Calculated properties

Q: What does DFT (r2SCAN) give for C3Si5 [R3m]?
A: The density of electronic states g(E) within roughly 0.2 eV on either side of the Fermi level is 0.187 states/eV per atom.